DFT results

Q: What does rev-vdW-DF2 give for As2 Cs1 Ir1 Se6 (C2/m)?
A: The net spin moment is 0.00 μB per atom.

Q: What does r²SCAN give for the (10-14) surface of B2 Pd3 (R-3c)?
A: The WF is 4.60 eV.